{"compound": "a-InGaZnO4 obtained at a quenching rate of 270 K ps⁻¹", "system": "O atom (bonded to 2 In and 2 Zn; 2.79 Å from the defect) at interstitial H (charge +1; as a hydroxyl; nearest metals Zn at 2.4 Å, In at 2.6 Å, Ga at 2.6 Å, In at 2.8 Å and In at 2.9 Å)", "method": "LAK on r2SCAN geometries", "remark": "such values missed their lab check; a learned potential made the glass", "NQCC C_Q for ¹⁷O [MHz]": 0.81}